Simulation summary

r²SCAN gives ScAu2Zn in Fm-3m a shear modulus G of 22.5 GPa, a Young's modulus of elasticity of 63.5 GPa, a Poisson's ratio (μ) of 0.41, a calculated density of 12 g/cc, a bulk modulus of elasticity of 122 GPa and a universal anisotropy index A^U of 1.2.

r²SCAN gives Mn$_{5}$CoS$_{8}$ in F$\bar{4}$3m a shear modulus G of 19.9 GPa, a Young's modulus of elasticity of 54.6 GPa, a Poisson's ratio (μ) of 0.37, a calculated density of 3.89 g/cc, a bulk modulus of elasticity of 71.9 GPa and a universal anisotropy index A^U of 5.8.

r2SCAN+rVV10 gives La6Bi5Te in C2/m a shear modulus G of 31.1 GPa, a Young's modulus of elasticity of 78.4 GPa, a Poisson's ratio (μ) of 0.26, a calculated density of 7.73 g/cc, a bulk modulus of elasticity of 54.6 GPa and a universal anisotropy index A^U of 1.8.

r²SCAN predicts that AlFe$_{5}$ in C2/m has a shear modulus G of 87.7 GPa, a Young's modulus of elasticity of 223 GPa, a Poisson's ratio (μ) of 0.27, a calculated density of 7.10 g/cc, a bulk modulus of elasticity of 160 GPa and a universal anisotropy index A^U of 1.5.